Relaxed structures from a DFT study of Y on Zr's site in HfZrO4 (Pc)

They can include metastable forms and reference structures, such as a clean host or a free molecule. Learned potentials proposed many of the starting structures, and made any amorphous part.

A periodic cell (Hf24O96YZr23, net moment 1 μB), relaxed in HSE06:
144
Lattice="-5.2731 -10.1022 5.0861 -5.25 5.0511 -10.1482 5.2808 -5.0511 -10.1641" pbc="T T T"
Zr -0.129 -1.188 -17.752
O -1.396 -4.866 -16.477
O -1.393 0.186 -16.491
O -0.702 -2.19 -15.963
Hf -2.435 -6.223 -15.216
Hf 0.193 -3.873 -15.24
Hf -2.434 -1.169 -15.217
O -3.813 -5.229 -13.95
O -1.181 -4.861 -13.965
O -3.789 -0.169 -13.952
O -1.165 0.18 -13.966
O -4.537 -7.921 -13.406
O -1.923 -7.209 -13.392
O -4.539 -2.876 -13.416
O 0.727 -2.857 -13.437
O -1.908 -2.18 -13.418
Zr -2.767 -8.915 -12.684
Zr -5.402 -6.231 -12.677
Zr -0.113 -6.224 -12.731
Zr -2.767 -3.869 -12.68
Zr 2.495 -3.858 -12.708
Zr -0.138 -1.181 -12.687
Zr -2.778 1.189 -12.679
O -4.033 -10.276 -11.403
O -1.409 -9.928 -11.393
O -4.025 -5.24 -11.409
O 1.264 -5.228 -11.425
O -1.386 -4.896 -11.411
O 3.902 -4.828 -11.424
O -4.016 -0.194 -11.411
O -1.4 0.185 -11.416
O -3.284 -7.906 -10.857
O -0.571 -7.284 -10.888
O -5.957 -7.247 -10.864
O -3.333 -2.868 -10.877
O 1.933 -2.86 -10.876
O -5.975 -2.233 -10.874
O -0.707 -2.201 -10.885
O -3.384 2.205 -10.878
O 1.761 -7.78 -10.786
Hf 0.194 -3.871 -10.15
Hf -2.445 -1.178 -10.154
Hf -2.456 -11.297 -10.139
Hf 0.141 -9.034 -10.087
Hf -5.065 -8.922 -10.135
Hf -2.441 -6.206 -10.13
Hf 2.865 -6.106 -10.123
Hf -5.072 -3.884 -10.141
Hf -5.093 1.153 -10.149
O -3.817 -10.274 -8.873
O -3.802 -5.235 -8.893
O 1.445 -5.215 -8.872
O -6.447 -4.882 -8.871
O -1.175 -4.884 -8.887
O 4.082 -4.856 -8.888
O -3.829 -0.178 -8.892
O -1.199 0.175 -8.894
O -1.206 -9.955 -8.848
O -6.46 0.181 -8.846
O -1.909 -7.25 -8.365
O 3.336 -7.219 -8.362
O 0.715 -2.862 -8.354
O -1.919 -2.181 -8.356
O -4.564 2.189 -8.35
O -1.926 -12.271 -8.321
O 0.687 -7.963 -8.283
O -4.548 -7.918 -8.337
O -7.187 -7.235 -8.337
O -4.551 -2.874 -8.345
O -7.182 -2.195 -8.336
Zr -0.143 -11.309 -7.572
Zr -2.785 -8.918 -7.588
Zr 2.485 -8.904 -7.593
Zr -0.147 -6.253 -7.596
Zr -5.416 -6.242 -7.593
Zr -8.044 -3.874 -7.594
Zr -2.774 -3.86 -7.603
Zr 2.478 -3.847 -7.588
Zr -5.419 -1.194 -7.593
Zr -0.149 -1.178 -7.615
Zr -2.788 1.183 -7.619
O -4.042 -5.226 -6.364
O -1.404 0.19 -6.353
O -4.045 -10.286 -6.325
O 1.229 -10.288 -6.322
O -1.414 -9.923 -6.32
O -9.307 -5.24 -6.313
O 1.22 -5.235 -6.33
O -6.681 -4.878 -6.324
O -1.415 -4.877 -6.344
O -4.05 -0.171 -6.347
O -0.706 -12.284 -5.773
O -3.363 -7.908 -5.796
O 1.921 -7.905 -5.785
O -5.999 -7.252 -5.792
O -0.729 -7.261 -5.807
O -8.612 -2.855 -5.785
O -3.348 -2.856 -5.807
O 1.924 -2.858 -5.798
O -6 -2.198 -5.805
O -0.712 -2.202 -5.834
O -3.356 2.198 -5.81
Hf 0.208 -13.966 -5.07
Hf -2.456 -11.278 -5.058
Hf -5.091 -8.926 -5.057
Hf 0.18 -8.926 -5.069
Hf -7.73 -6.229 -5.057
Hf -2.459 -6.231 -5.066
Hf -5.09 -3.885 -5.073
Hf 0.178 -3.878 -5.072
Hf -2.44 -1.169 -5.086
O -3.913 -5.312 -3.854
O -3.829 -10.281 -3.802
O -1.194 -9.924 -3.799
O -9.105 -5.231 -3.786
O -6.492 -4.853 -3.787
O -1.145 -4.94 -3.845
O -3.831 -0.153 -3.823
O -1.194 0.251 -3.819
O -1.927 -12.279 -3.252
O -7.196 -7.23 -3.259
O -1.939 -7.239 -3.259
O 0.698 -2.872 -3.27
O -4.601 -2.816 -3.345
O -1.875 -2.062 -3.337
O -4.581 -7.949 -3.233
Y -2.752 -3.867 -2.564
Zr -0.172 -1.168 -2.565
Zr -2.788 -8.92 -2.52
Zr -5.415 -6.229 -2.53
Zr -0.147 -6.25 -2.521
O -4.045 -10.293 -1.252
O -1.413 -9.932 -1.254
O -4.066 -5.249 -1.203
O -1.36 -4.923 -1.2
O -0.851 -2.245 -0.761
O -3.349 -7.916 -0.712
O -5.996 -7.241 -0.697
Hf -2.454 -11.278 0.012
Hf -5.087 -8.914 0.001
Hf -2.448 -6.242 0.018
O -3.838 -10.282 1.277
O -3.828 -5.233 1.299
O -4.561 -7.919 1.826

A periodic cell (Hf24O96YZr23, charge +1, net moment 2 μB), relaxed in HSE06:
144
Lattice="-5.2731 -10.1022 5.0861 -5.25 5.0511 -10.1482 5.2808 -5.0511 -10.1641" pbc="T T T"
Zr -0.124 -1.188 -17.755
O -1.386 -4.879 -16.472
O -1.385 0.181 -16.492
O -0.701 -2.191 -15.965
Hf 0.196 -3.865 -15.253
Hf -2.431 -6.233 -15.223
Hf -2.434 -1.169 -15.216
O -1.217 -4.811 -13.963
O -3.79 -0.171 -13.95
O -1.162 0.182 -13.97
O -3.811 -5.244 -13.949
O -4.503 -7.914 -13.411
O -1.841 -7.216 -13.389
O -4.544 -2.883 -13.422
O 0.722 -2.875 -13.433
O -1.915 -2.163 -13.405
Zr -2.759 -8.922 -12.681
Zr -5.398 -6.232 -12.677
Zr -0.165 -6.066 -12.688
Zr 2.495 -3.852 -12.699
Zr -2.798 -3.846 -12.684
Zr -0.137 -1.18 -12.689
Zr -2.781 1.18 -12.681
O -4.021 -10.276 -11.411
O -1.399 -9.927 -11.394
O -4.028 -5.235 -11.407
O 1.247 -5.19 -11.404
O -1.395 -4.883 -11.405
O 3.889 -4.839 -11.422
O -4.012 -0.194 -11.407
O -1.396 0.188 -11.421
O -3.272 -7.902 -10.868
O -5.954 -7.252 -10.864
O -0.543 -7.288 -10.928
O -3.34 -2.862 -10.872
O 1.938 -2.848 -10.873
O -5.974 -2.243 -10.87
O -0.705 -2.192 -10.876
O -3.383 2.202 -10.875
O 1.741 -7.773 -10.803
Hf -2.443 -1.173 -10.155
Hf -2.447 -11.297 -10.141
Hf 0.153 -9.037 -10.084
Hf -5.063 -8.931 -10.143
Hf -2.454 -6.206 -10.116
Hf 2.857 -6.121 -10.117
Hf -5.076 -3.889 -10.135
Hf 0.204 -3.837 -10.115
Hf -5.09 1.149 -10.141
O -3.816 -10.284 -8.878
O -3.799 -5.238 -8.896
O 1.452 -5.212 -8.862
O -6.453 -4.892 -8.874
O -1.176 -4.883 -8.882
O 4.094 -4.863 -8.889
O -3.827 -0.182 -8.887
O -1.2 0.181 -8.895
O -1.203 -9.96 -8.849
O -6.458 0.175 -8.839
O -4.538 -7.925 -8.351
O -1.899 -7.258 -8.38
O 3.343 -7.225 -8.364
O -1.925 -12.278 -8.322
O 0.696 -7.964 -8.285
O -7.196 -7.243 -8.338
O -4.549 -2.891 -8.321
O 0.722 -2.857 -8.337
O -7.18 -2.206 -8.336
O -1.92 -2.182 -8.348
O -4.556 2.188 -8.35
Zr -0.14 -11.313 -7.573
Zr -2.778 -8.928 -7.592
Zr 2.491 -8.909 -7.592
Zr -5.426 -6.272 -7.616
Zr -0.141 -6.257 -7.591
Zr -8.058 -3.882 -7.605
Zr -2.763 -3.866 -7.605
Zr 2.49 -3.849 -7.58
Zr -5.416 -1.199 -7.591
Zr -0.149 -1.167 -7.613
Zr -2.783 1.186 -7.623
O -4.04 -5.251 -6.391
O -1.396 0.196 -6.357
O -4.039 -10.285 -6.33
O 1.24 -10.298 -6.325
O -1.403 -9.925 -6.323
O -9.319 -5.248 -6.319
O 1.224 -5.241 -6.326
O -6.684 -4.892 -6.335
O -1.417 -4.88 -6.337
O -4.037 -0.177 -6.343
O -0.7 -12.29 -5.777
O -3.356 -7.912 -5.801
O 1.927 -7.913 -5.782
O -5.995 -7.251 -5.796
O -0.726 -7.266 -5.807
O -8.605 -2.865 -5.788
O -3.369 -2.873 -5.76
O 1.922 -2.864 -5.791
O -5.999 -2.214 -5.811
O -0.726 -2.202 -5.825
O -3.354 2.192 -5.805
Hf -5.116 -3.952 -5.168
Hf 0.21 -13.969 -5.069
Hf -2.447 -11.273 -5.056
Hf -5.084 -8.928 -5.063
Hf 0.184 -8.937 -5.078
Hf -7.737 -6.246 -5.06
Hf -2.455 -6.241 -5.06
Hf 0.178 -3.882 -5.073
Hf -2.44 -1.164 -5.098
O -3.912 -5.279 -3.867
O -3.829 -10.282 -3.803
O -1.191 -9.922 -3.799
O -9.088 -5.23 -3.79
O -1.136 -4.949 -3.838
O -6.46 -4.825 -3.787
O -3.876 -0.195 -3.806
O -1.216 0.237 -3.823
O -4.618 -2.782 -3.373
O -1.914 -12.286 -3.254
O -7.192 -7.217 -3.26
O -1.942 -7.234 -3.251
O 0.671 -2.876 -3.263
O -1.947 -2.067 -3.324
O -4.573 -7.943 -3.244
Zr -0.192 -1.175 -2.559
Zr -2.784 -8.923 -2.52
Zr -0.139 -6.257 -2.515
Zr -5.406 -6.234 -2.531
Y -2.704 -3.908 -2.533
O -4.045 -10.296 -1.253
O -1.413 -9.938 -1.256
O -4.058 -5.249 -1.21
O -1.347 -4.942 -1.188
O -0.861 -2.262 -0.771
O -3.353 -7.923 -0.711
O -5.992 -7.242 -0.702
Hf -2.459 -11.281 0.008
Hf -5.091 -8.92 0
Hf -2.446 -6.26 0.028
O -3.85 -10.292 1.273
O -3.827 -5.239 1.297
O -4.564 -7.928 1.823

A periodic cell (Hf24O96YZr23, net moment 1 μB), relaxed in HSE06:
144
Lattice="-5.2731 -10.1022 5.0861 -5.25 5.0511 -10.1482 5.2808 -5.0511 -10.1641" pbc="T T T"
Zr -0.128 -1.187 -17.753
O -1.396 -4.866 -16.477
O -1.392 0.186 -16.492
O -0.702 -2.19 -15.964
Hf -2.435 -6.223 -15.216
Hf 0.194 -3.873 -15.24
Hf -2.433 -1.168 -15.218
O -3.813 -5.228 -13.951
O -1.18 -4.861 -13.966
O -3.789 -0.169 -13.953
O -1.165 0.18 -13.967
O -4.537 -7.921 -13.406
O -1.923 -7.209 -13.393
O -4.539 -2.876 -13.417
O 0.728 -2.857 -13.438
O -1.908 -2.18 -13.419
Zr -2.766 -8.915 -12.685
Zr -5.401 -6.231 -12.678
Zr -0.112 -6.224 -12.732
Zr -2.766 -3.869 -12.68
Zr 2.496 -3.857 -12.709
Zr -0.138 -1.181 -12.688
Zr -2.777 1.19 -12.68
O -4.033 -10.276 -11.404
O -1.408 -9.928 -11.394
O -4.024 -5.24 -11.41
O 1.264 -5.227 -11.426
O -1.385 -4.896 -11.412
O 3.903 -4.828 -11.425
O -4.016 -0.193 -11.412
O -1.399 0.185 -11.417
O -3.283 -7.906 -10.858
O -0.569 -7.284 -10.889
O -5.956 -7.246 -10.865
O -3.333 -2.868 -10.877
O 1.933 -2.859 -10.877
O -5.974 -2.233 -10.874
O -0.707 -2.201 -10.886
O -3.384 2.205 -10.879
O 1.76 -7.78 -10.787
Hf 0.195 -3.87 -10.151
Hf -2.444 -1.178 -10.155
Hf -2.455 -11.297 -10.139
Hf 0.141 -9.034 -10.088
Hf -5.065 -8.922 -10.136
Hf -2.441 -6.205 -10.131
Hf 2.866 -6.106 -10.124
Hf -5.071 -3.884 -10.142
Hf -5.092 1.154 -10.15
O -3.817 -10.274 -8.874
O -3.801 -5.235 -8.894
O 1.445 -5.215 -8.873
O -6.447 -4.881 -8.872
O -1.175 -4.883 -8.888
O 4.082 -4.856 -8.889
O -3.829 -0.177 -8.892
O -1.199 0.176 -8.895
O -1.205 -9.955 -8.849
O -6.459 0.181 -8.846
O -1.909 -7.25 -8.366
O 3.337 -7.219 -8.363
O 0.715 -2.862 -8.355
O -1.919 -2.181 -8.357
O -4.564 2.189 -8.351
O -1.926 -12.271 -8.322
O 0.687 -7.963 -8.283
O -4.547 -7.917 -8.337
O -7.187 -7.235 -8.338
O -4.551 -2.874 -8.346
O -7.182 -2.195 -8.337
Zr -0.142 -11.309 -7.573
Zr -2.784 -8.918 -7.589
Zr 2.485 -8.903 -7.593
Zr -0.147 -6.253 -7.597
Zr -5.416 -6.242 -7.594
Zr -8.044 -3.874 -7.595
Zr -2.774 -3.86 -7.604
Zr 2.479 -3.846 -7.589
Zr -5.419 -1.194 -7.594
Zr -0.149 -1.178 -7.616
Zr -2.788 1.184 -7.62
O -4.041 -5.226 -6.364
O -1.403 0.191 -6.354
O -4.045 -10.286 -6.326
O 1.229 -10.287 -6.323
O -1.414 -9.922 -6.321
O -9.306 -5.24 -6.314
O 1.221 -5.235 -6.331
O -6.68 -4.878 -6.325
O -1.414 -4.877 -6.345
O -4.05 -0.17 -6.348
O -0.706 -12.284 -5.774
O -3.362 -7.908 -5.796
O 1.921 -7.904 -5.786
O -5.998 -7.252 -5.793
O -0.728 -7.26 -5.807
O -8.612 -2.855 -5.786
O -3.348 -2.856 -5.809
O 1.925 -2.858 -5.799
O -5.999 -2.198 -5.806
O -0.711 -2.202 -5.834
O -3.356 2.198 -5.811
Hf 0.208 -13.966 -5.071
Hf -2.455 -11.278 -5.059
Hf -5.09 -8.925 -5.058
Hf 0.18 -8.926 -5.069
Hf -7.73 -6.229 -5.058
Hf -2.459 -6.23 -5.067
Hf -5.09 -3.885 -5.073
Hf 0.179 -3.878 -5.073
Hf -2.44 -1.169 -5.087
O -3.912 -5.312 -3.854
O -3.829 -10.281 -3.803
O -1.194 -9.924 -3.8
O -9.104 -5.231 -3.787
O -6.492 -4.853 -3.788
O -1.144 -4.939 -3.846
O -3.831 -0.152 -3.824
O -1.193 0.251 -3.82
O -1.927 -12.279 -3.253
O -7.195 -7.23 -3.26
O -1.939 -7.239 -3.26
O 0.698 -2.871 -3.271
O -4.6 -2.816 -3.346
O -1.875 -2.062 -3.338
O -4.581 -7.949 -3.234
Y -2.752 -3.866 -2.564
Zr -0.172 -1.168 -2.566
Zr -2.788 -8.92 -2.521
Zr -5.415 -6.229 -2.531
Zr -0.147 -6.249 -2.521
O -4.045 -10.293 -1.253
O -1.412 -9.932 -1.255
O -4.065 -5.249 -1.204
O -1.36 -4.923 -1.2
O -0.851 -2.246 -0.762
O -3.348 -7.916 -0.713
O -5.995 -7.24 -0.698
Hf -2.454 -11.278 0.012
Hf -5.086 -8.914 0
Hf -2.447 -6.242 0.017
O -3.837 -10.282 1.276
O -3.828 -5.233 1.298
O -4.561 -7.919 1.825

A periodic cell (Hf24O96YZr23, charge -1), relaxed in HSE06:
144
Lattice="-5.2731 -10.1022 5.0861 -5.25 5.0511 -10.1482 5.2808 -5.0511 -10.1641" pbc="T T T"
Zr -0.13 -1.186 -17.759
O -1.398 -4.864 -16.48
O -1.393 0.185 -16.488
O -0.694 -2.187 -15.947
Hf -2.441 -6.228 -15.223
Hf 0.198 -3.875 -15.228
Hf -2.431 -1.177 -15.22
O -3.818 -5.232 -13.956
O -1.182 -4.87 -13.961
O -3.786 -0.174 -13.955
O -1.169 0.175 -13.96
O -4.556 -7.928 -13.415
O -1.948 -7.214 -13.41
O -4.544 -2.879 -13.418
O 0.723 -2.861 -13.427
O -1.909 -2.181 -13.413
Zr -2.774 -8.916 -12.683
Zr -5.406 -6.24 -12.68
Zr -0.144 -6.239 -12.693
Zr -2.773 -3.869 -12.685
Zr 2.5 -3.866 -12.699
Zr -0.133 -1.183 -12.685
Zr -2.768 1.185 -12.682
O -4.034 -10.283 -11.406
O -1.406 -9.922 -11.415
O -4.031 -5.24 -11.415
O 1.237 -5.234 -11.426
O -1.402 -4.86 -11.409
O 3.875 -4.864 -11.425
O -4.001 -0.196 -11.413
O -1.388 0.187 -11.414
O -3.346 -7.91 -10.869
O -0.722 -7.251 -10.885
O -5.971 -7.247 -10.867
O -3.337 -2.863 -10.876
O 1.927 -2.861 -10.879
O -5.978 -2.24 -10.874
O -0.701 -2.193 -10.877
O -3.346 2.191 -10.874
Hf -2.44 -6.23 -10.153
Hf 0.191 -3.881 -10.154
Hf -2.438 -1.178 -10.153
Hf -5.078 1.158 -10.152
Hf -2.439 -11.279 -10.146
Hf -5.074 -8.925 -10.14
Hf 0.193 -8.927 -10.133
Hf 2.826 -6.226 -10.143
Hf -5.073 -3.887 -10.143
O -3.817 -10.275 -8.877
O -1.192 -9.926 -8.876
O -3.818 -5.234 -8.887
O 1.439 -5.233 -8.885
O -6.454 -4.877 -8.877
O -1.188 -4.877 -8.887
O 4.078 -4.871 -8.888
O -3.82 -0.179 -8.886
O -1.191 0.174 -8.892
O -6.455 0.183 -8.849
O 0.715 -2.873 -8.353
O -1.92 -2.183 -8.352
O -1.928 -12.264 -8.327
O -4.555 -7.923 -8.333
O 0.684 -7.945 -8.283
O -7.183 -7.234 -8.338
O -1.929 -7.233 -8.347
O 3.342 -7.218 -8.324
O -4.553 -2.87 -8.346
O -7.184 -2.187 -8.333
O -4.558 2.184 -8.344
Zr -0.146 -11.286 -7.606
Zr -2.778 -8.917 -7.599
Zr 2.483 -8.914 -7.606
Zr -5.411 -6.235 -7.6
Zr -0.158 -6.241 -7.599
Zr -8.048 -3.867 -7.594
Zr -2.781 -3.867 -7.609
Zr 2.482 -3.87 -7.612
Zr -5.417 -1.189 -7.593
Zr -0.148 -1.187 -7.616
Zr -2.784 1.189 -7.611
O -4.038 -5.223 -6.358
O -1.405 0.183 -6.351
O -4.037 -10.285 -6.328
O 1.224 -10.287 -6.328
O -1.409 -9.922 -6.331
O -9.302 -5.232 -6.317
O 1.223 -5.239 -6.336
O -6.676 -4.876 -6.331
O -1.415 -4.87 -6.341
O -4.051 -0.169 -6.343
O -0.714 -12.296 -5.794
O -3.352 -7.91 -5.789
O 1.924 -7.913 -5.782
O -0.725 -7.255 -5.803
O -5.983 -7.244 -5.789
O -8.619 -2.858 -5.787
O -3.35 -2.85 -5.805
O 1.925 -2.863 -5.807
O -6 -2.199 -5.808
O -0.708 -2.202 -5.827
O -3.351 2.2 -5.803
Hf 0.18 -13.981 -5.074
Hf -2.451 -11.283 -5.069
Hf -5.083 -8.922 -5.058
Hf 0.18 -8.925 -5.073
Hf -7.724 -6.226 -5.061
Hf -2.459 -6.223 -5.056
Hf -5.085 -3.88 -5.064
Hf 0.184 -3.88 -5.071
Hf -2.44 -1.168 -5.076
O -3.826 -10.286 -3.804
O -1.195 -9.929 -3.806
O -3.909 -5.303 -3.846
O -9.104 -5.234 -3.79
O -6.493 -4.854 -3.798
O -1.139 -4.94 -3.84
O -3.825 -0.152 -3.818
O -1.191 0.256 -3.817
O -1.931 -12.287 -3.263
O -7.195 -7.23 -3.262
O -1.938 -7.241 -3.257
O 0.709 -2.874 -3.272
O -4.619 -2.82 -3.323
O -1.871 -2.062 -3.328
O -4.578 -7.95 -3.233
Zr -0.167 -1.169 -2.555
Zr -2.789 -8.921 -2.521
Zr -5.413 -6.22 -2.531
Zr -0.145 -6.247 -2.518
Y -2.756 -3.847 -2.505
O -4.048 -10.295 -1.254
O -1.418 -9.938 -1.26
O -4.074 -5.275 -1.205
O -1.335 -4.936 -1.2
O -0.748 -2.22 -0.751
O -3.344 -7.921 -0.709
O -5.999 -7.249 -0.707
O -3.398 -2.833 -0.574
Hf -2.46 -11.283 0.009
Hf -5.087 -8.913 0.001
Hf -2.455 -6.232 0.017
O -3.837 -10.281 1.277
O -3.832 -5.234 1.3
O -4.561 -7.913 1.816
